formula; space group; system; theory; electronic DOS in a window of about ±0.4 eV centered on the Fermi energy [states/eV per atom]
TiNi5Si; P4/mmm; neutral Ni vacancy (11-fold site), 28-atom cell; HSEsol; 0.262
tetragonal W3TaGeSi7; P4mm; Nb(W) (next to 10 Si), x_Nb = 8.33%; rev-vdW-DF2; 0.232